First-principles data

Calculations on TaCu$_{5}$ (Cmmm, No. 65) with PBEsol yield a Debye characteristic temperature from elastic data of 309.3 K.
Calculations on LaLuNb$_{2}$O$_{8}$ (Cm, No. 8) (-1% isotropic strain within the (001) plane) with HISS yield a theoretical band gap of 5.18 eV.
Calculations on SrCu3Zn2 (P6/mmm) (on the lattice of SrRh3Zn2) with r²SCAN yield an intrinsic resistivity at 300 K of 9.3 μΩ·cm.
With r²SCAN, we obtain for monoclinic Ga$_{2}$S$_{3}$ (remark: doubtful: two programs disagree under PBEsol) a ⟨d$_{NN}$⟩ of 2.247 Å and a shortest bond length from Ga to its first coordination sphere of 2.202 Å.